Simulation summary

1. clean NiSi(010) (Pnma setting, b the shortest axis), O atom (bonded to N, and to Si of the surface) of intact adsorbed NO, areal coverage of 0.89 per square nanometer: r2SCAN ΔSCF on r2SCAN+rVV10 geometries (remark: not checked against measurements; the thin slab distorts; the surface is metastable, as it has a lower form; at best metastable, as a reacted form is lower) core-level O 1s binding-energy shift (relative to O bonded to 2 H in gaseous H2O, after adding the adsorbate-free surface's work function) -4.12 eV, initial-state part of the O 1s shift (relative to O bonded to 2 H in gaseous H2O, after adding the adsorbate-free surface's work function) 1.31 eV, final-state (screening) part of the O 1s shift (relative to O bonded to 2 H in gaseous H2O, after adding the adsorbate-free surface's work function) -5.43 eV
2. a-InGaZnO (In:Ga:Zn = 1:3:2), O atom (neighbours Ga at 1.85 Å (which has 4 O), Ga at 1.94 Å (4 O), Ga at 1.98 Å (4 O); 2.43 Å from the defect) at an O vacancy (charge +2; the missing O was bonded to 2 In and 1 Ga; nearest metals Ga at 2.0 Å, Ga at 2.4 Å, In at 2.4 Å, In at 3.0 Å and Ga at 3.0 Å): r2SCAN ΔSCF (remark: not checked against measurements; a learned potential made the glass; includes a lasting rearrangement of the glass; without the cell's charged background, about 0.2 eV higher per unit of positive charge) core-level O 1s binding-energy shift (relative to its element's mean in the defect-free film) 0.90 eV
3. amorphous InGaZnO4 (cooled at 3 K/ps), O atom (neighbours Ga at 1.89 Å (which has 4 O), Zn at 1.96 Å (4 O), Zn at 2.02 Å (4 O), Ga at 2.09 Å (3 O); 3.23 Å from the defect) at an O vacancy holding one H (charge -1; as H on metal; the missing O was bonded to 2 Ga and 1 Zn; nearest metals Ga at 1.6 Å, Zn at 1.7 Å, Ga at 2.1 Å, Ga at 3.1 Å and Zn at 3.5 Å): HSE06 ΔSCF on r2SCAN geometries (remark: not checked against measurements; a learned potential made the glass; it may ionize in a larger cell; metals trap two of the electrons, and in HSE06 such forms are almost never as stable as charge +1; without the cell's charged background, about 0.2 eV higher per unit of positive charge) core-level O 1s binding-energy shift (relative to its element's mean in the defect-free film) 0.41 eV
4. amorphous indium-gallium oxide (1:5 In:Ga), O atom (neighbours Ga at 1.85 Å (which has 4 O), Ga at 1.94 Å (6 O), Ga at 1.96 Å (5 O); 3.19 Å from the defect) at an O vacancy holding one H (charge +1; as H on metal; the missing O was bonded to 1 In and 3 Ga; nearest metals Ga at 2.0 Å, In at 2.3 Å, Ga at 2.4 Å, Ga at 2.9 Å and In at 3.6 Å): LAK ΔSCF on r2SCAN geometries (remark: not checked against measurements; a learned potential made the glass; without the cell's charged background, about 0.2 eV higher per unit of positive charge) core-level O 1s binding-energy shift (relative to its element's mean in the defect-free film) 0.26 eV
5. hydroxylated monoclinic HfO2(-111), with 2.3 terminal OH and 2.3 bridging OH per nm², O atom (bonded to C and Si; accepting an H bond from O) of intact adsorbed Si(nPr)(OMe)3, coverage 0.76 per nm²: PBEsol ΔSCF on r2SCAN+rVV10 geometries (remark: not checked against measurements) core-level O 1s binding-energy shift (relative to O bonded to C and Si in gaseous Si(nPr)(OMe)3) -0.52 eV
6. wurtzite AlN in P63mc, O on N's site next to O on N's site, charge 0, atom: O with 3 Al at 1.80 to 1.82 Å, part of the defect: r2SCAN ΔSCF (remark: such values missed their lab check) core-level O 1s binding-energy shift (relative to O on N's site at charge +1) -2.47 eV, initial-state part of the O 1s shift (relative to O on N's site at charge +1) -2.48 eV, final-state (screening) part of the O 1s shift (relative to O on N's site at charge +1) 0.01 eV
7. amorphous indium-zinc oxide (1:3 In:Zn), O atom (neighbours Zn at 1.98 Å (which has 4 O), In at 2.06 Å (5 O), Zn at 2.07 Å (4 O), In at 2.17 Å (5 O); 3.47 Å from the defect) at an O vacancy (charge +2; the missing O was bonded to 1 In and 3 Zn; nearest metals Zn at 1.7 Å, In at 2.0 Å, Zn at 2.6 Å, Zn at 3.1 Å and Zn at 3.2 Å): HSE06 ΔSCF on r2SCAN geometries (remark: not checked against measurements; a learned potential made the glass; without the cell's charged background, about 0.2 eV higher per unit of positive charge) core-level O 1s binding-energy shift (relative to its element's mean in the defect-free film) -0.49 eV
8. HfO2 on Ge(001), O atom (bonded to 1 Ge at 1.74 Å and 2 Hf at 2.18 to 2.20 Å; 1.1 Å into the amorphous HfO2 from the interface) in a stack: HSE06 ΔSCF (remark: atoms' shifts narrowly missed their lab check; one small model of the interface) core-level O 1s binding-energy shift (relative to the mean line inside the amorphous HfO2) 0.78 eV
9. clean NiAl(110) surface, O atom (bonded to Mo, and to Al of the surface) of intact adsorbed MoOCl4, areal coverage of 1.08 per square nanometer: PBEsol ΔSCF on r2SCAN+rVV10 geometries (remark: not checked against measurements; may be in another magnetic state; at best metastable, as a reacted form is lower) core-level O 1s binding-energy shift (relative to O bonded to Mo in gaseous MoOCl4, after adding the adsorbate-free surface's work function) -4.21 eV
10. amorphous In-Ga oxide (In:Ga = 2:1), O atom (neighbours Ga at 1.94 Å (which has 5 O), In at 2.01 Å (5 O), In at 2.06 Å (4 O); 3.83 Å from the defect) at interstitial H (charge -1; as H on metal; nearest metals In at 1.9 Å, In at 1.9 Å, In at 2.8 Å, In at 3.0 Å and In at 3.3 Å): HSE06 ΔSCF on r2SCAN geometries (remark: not checked against measurements; a learned potential made the glass; usually not the lowest form at this charge; includes a lasting rearrangement of the glass; without the cell's charged background, about 0.2 eV higher per unit of positive charge) core-level O 1s binding-energy shift (relative to its element's mean in the defect-free film) -0.35 eV
11. amorphous Ga-Zn oxide (Ga:Zn = 5:1), O atom (neighbours Ga at 1.85 Å (which has 4 O), Ga at 1.87 Å (5 O), Zn at 2.08 Å (4 O)), defect-free, quenched sample 2: HSE06 ΔSCF on r2SCAN geometries (remark: not checked against measurements; a learned potential made the glass) core-level O 1s binding-energy shift (relative to its element's mean in the defect-free film) -0.09 eV
12. SiO2-covered Si(111), O atom (bonded to 2 Si at 1.60 to 1.67 Å with an angle of 151°; 4.0 Å from the defect's centre; 0.9 Å into the amorphous SiO2 from the interface) at interstitial H (charge -1; 3.0 Å into the Si from the interface) in a stack: PBEsol ΔSCF on HSE06 geometries (remark: atoms' shifts narrowly missed their lab check; one small model of the interface) core-level O 1s binding-energy shift (relative to the mean line inside the amorphous SiO2 without the defect) -1.50 eV, initial-state part of the O 1s shift (relative to the mean line inside the amorphous SiO2 without the defect) -0.41 eV, final-state (screening) part of the O 1s shift (relative to the mean line inside the amorphous SiO2 without the defect) -1.09 eV